| crystal | space group | system | functional | remark | result |
|---|---|---|---|---|---|
| rutile GeO2 | P42/mnm | Cu on Ge's site, charge -1, spin 1, about D2h symmetry | HSE06 hybrid DFT | - | N↑ − N↓ summed over all Cu atoms 1.14 electrons; N↑ − N↓ summed over all Ge atoms 0.01 electrons; N↑ − N↓ summed over all O atoms 0.85 electrons |
| zinc oxide (ZnO) | - | Cu–H defect pair (Cu$_{Zn}$–H$_{i}$), q = +1, S = 1/2, approximate Cs symmetry | DD-PBE0 on HSE06 geometries | - | N↑ − N↓ summed over all Cu atoms 0.70 electrons; N↑ − N↓ summed over all H atoms -0.01 electrons; N↑ − N↓ summed over all O atoms 0.29 electrons; N↑ − N↓ summed over all Zn atoms 0.01 electrons |
| alpha-quartz SiO2 | P3221 | Cu on Si's site, charge 0, spin 3/2, about C2 symmetry | r2SCAN on HSE06 geometries | - | N↑ − N↓ summed over all Cu atoms 1.15 electrons; N↑ − N↓ summed over all O atoms 1.83 electrons; N↑ − N↓ summed over all Si atoms 0.02 electrons |
| anatase TiO2 | I41/amd | Cu on Ti's site, charge +1, spin 2, about Cs symmetry | HSE06 hybrid DFT | a lower, rearranged state exists | N↑ − N↓ summed over all Cu atoms 1.09 electrons; N↑ − N↓ summed over all O atoms 2.98 electrons; N↑ − N↓ summed over all Ti atoms -0.07 electrons |
| monoclinic hafnia | - | Cu at the Hf position (Cu$_{Hf}$), charge state -2, total spin 1/2, approximate point group C1 | HSE06 hybrid DFT | - | N↑ − N↓ summed over all Cu atoms 0.75 electrons; N↑ − N↓ summed over all Hf atoms 0.01 electrons; N↑ − N↓ summed over all O atoms 0.24 electrons |